Computed values

Formula, Space group, System, Method, Remark, Result
BiInTe, Pnma, at 300 K, r2SCAN+rVV10, -, median speed (heat carriers along the worst direction) 0.74 km/s; median lifetime (heat carriers along the worst direction) 46 ps
V2TiO6, "Cm, #8", -, r2SCAN+U and HSE06, signs depend on the cell's orientation, piezoelectric stress coefficient (e31) -0.55 C/m²; piezoelectric stress coefficient (e32) -0.61 C/m²; piezoelectric stress coefficient (e33) -1.82 C/m²; piezoelectric stress coefficient (e35) -0.48 C/m²